Simulation summary

With r2SCAN+rVV10, we obtain for Sb$_2$TeS$_2$ [C2/m, no. 12] an elastic modulus c$_{44}$ of -0.4 GPa, an elastic modulus c$_{55}$ of 5.0 GPa, an elastic modulus c$_{66}$ of 12.3 GPa, an elastic modulus c$_{15}$ of -0.1 GPa, an elastic modulus c$_{25}$ of 0.7 GPa and an elastic modulus c$_{35}$ of -1.2 GPa.

With r2SCAN, we obtain for LaScHfIr$_2$ [I$\bar{4}$m2, no. 119] an elastic modulus c$_{11}$ of 139 GPa, an elastic modulus c$_{12}$ of 124 GPa, an elastic modulus c$_{13}$ of 103 GPa, an elastic modulus c$_{33}$ of 173 GPa, an elastic modulus c$_{44}$ of 1.7 GPa and an elastic modulus c$_{66}$ of 34.0 GPa.

With r2SCAN, we obtain for Mg$_4$AlSn [P4/mmm, no. 123] an elastic modulus c$_{11}$ of 75.0 GPa, an elastic modulus c$_{12}$ of 24.0 GPa, an elastic modulus c$_{13}$ of 30.8 GPa, an elastic modulus c$_{33}$ of 69.9 GPa, an elastic modulus c$_{44}$ of 32.1 GPa and an elastic modulus c$_{66}$ of 23.0 GPa.

With r2SCAN+rVV10, we obtain for ordered Sb$_2$Se$_{2.25}$S$_{0.75}$ [P$\bar{1}$, no. 2] an elastic modulus c$_{45}$ of -0.2 GPa, an elastic modulus c$_{46}$ of -0.2 GPa and an elastic modulus c$_{56}$ of -0.7 GPa.